Calculated properties

Formula & Symmetry & Case & Method & Remark & Electron affinity [eV] \\
\hline
AgPbAsS3 & P21/c & (001) surface, 3.6 Å film & hybrid DFT (HSE06) & - & 3.31 \\
(010)-oriented GaRbP surface & C2/m & 5.9 Å film & hybrid DFT (HSE06) & - & 2.07 \\
(110)-oriented HgCu$_2$GeS$_2$Se$_2$ surface & Fmm2 & 11.2 Å film & hybrid DFT (HSE06) & - & 5.49 \\
(010)-oriented Cd$_3$Mg$_2$Se$_2$Te$_3$ surface & Imm2 & 8.9 Å film & mBEEF & - & 3.97 \\
AlGa$_4$N$_2$P$_3$ & - & (11-20) film, about 7 Å thick (on the ordered crystal's own axes) & optB88-vdW & - & 4.44 \\
(010)-oriented Sn$_2$CaRb$_2$Se$_4$ surface & C2/m & 6.2 Å film & DFT (PBEsol) & doubtful: the cell's symmetry or starting geometry may have kept it from a lower structure & 2.86 \\
(110)-oriented BiSrBS$_4$ surface & C2/m & 11.2 Å film & DFT (PBEsol) & - & 3.49 \\
CrSeI & Pmmn & sheet, 1 layer & hybrid DFT (HSE06) & - & 5.05 \\
Zn2SnSiAs4 & I-42m & (100) surface, 8.5 Å film & DFT (PBEsol) & - & 4.79 \\
Sn$_2$MgO$_3$ & Pmmn & sheet, 1 layer & MGGAC & - & 2.69 \\
MgWO4 & C2/c & sheet, 2 layers & HSEsol & - & 4.03 \\
(110)-oriented titanium monosulfide surface & I4$_1$md & 11.3 Å film & rev-vdW-DF2 & - & 3.48 \\
(100)-oriented Al$_2$Ga$_2$InP$_5$ surface & I$\bar{4}$m2 & 3.9 Å film & DFT (PBEsol) & - & 3.82 \\
Cu$_2$Ba$_2$O$_3$ & - & (100) film, about 13 Å thick (on the ordered crystal's own axes), with Pb for the outermost Ba & DFT (PBEsol) & - & 3.53 \\
(001)-oriented lanthanum vanadate surface & I4$_1$/a & 14.8 Å film & DFT-LDA & - & 4.12 \\
SnZrSe$_4$ & P2/c & sheet, 1 layer & HSE06+D3 & - & 5.37 \\
(001)-oriented ordered Sn$_{0.5}$Ge$_{0.25}$Si$_{0.25}$ surface & P2$_1$/m & 14.0 Å film, hydrogen-capped & TASK & - & 3.67 \\
(100)-oriented Zn$_3$BeS$_4$ surface & I$\bar{4}$2m & 5.2 Å film & vdW-DF2 & - & 5.69 \\
Mg2VI6 & P-31m & sheet, 1 layer & DFT (r2SCAN) & - & 3.03 \\
LaHI$_2$ & - & sheet & r2SCAN+D3(BJ)-ATM & - & 3.21 \\
(110)-oriented ordered Ba$_{0.25}$Ca$_{0.75}$Se surface & P4/mmm & 9.2 Å film & hybrid DFT (HSE06) & - & 1.92 \\
(110)-oriented Pb$_2$Tl$_2$Se$_3$ surface & C2/m & 4.1 Å film & GAM & - & 3.28 \\
CaRhSiN & P4/nmm & (100) surface, 3.9 Å film & DFT (PBEsol) & - & 3.57 \\
TiHf$_2$S$_5$Se & - & sheet & hybrid DFT (HSE06) & - & 5.22 \\
(11$\bar{2}$0)-oriented IrCuK$_2$H$_6$ surface & P$\bar{3}$m1 & 11.3 Å film & r2SCAN+D3(BJ) & - & 1.78 \\
(111)-oriented vacancy-ordered double perovskite cesium tellurium chloride surface & Fm$\bar{3}$m & 12.0 Å film & optB88-vdW & - & 3.55 \\
potassium permanganate & - & (001) film, about 11 Å thick, with S for the outermost O & HISS & - & 5.49 \\
(010)-oriented RbCl$_2$F surface & Cm & 6.9 Å film & DFT (PBEsol) & - & 3.54 \\
(100)-oriented AgYS$_2$ surface & C2 & 16.6 Å film & hybrid DFT (HSE06) & - & 4.07 \\
SbSeCl & C2/m & sheet, 2 layers & r2SCAN+D3(BJ)-ATM & - & 4.81 \\
(100)-oriented Cs$_2$Sb surface & Pnma & 16.0 Å film & hybrid DFT (HSE06) & - & 1.09 \\
CaMgS2 & Cmcm & (001) surface, 10.9 Å film & rev-vdW-DF2 & - & 2.44 \\